Task: estimate the DFT (r2SCAN) result for PbLaSnF7 (space group Cm).
Answer: ΔH_f -3.24 eV atom⁻¹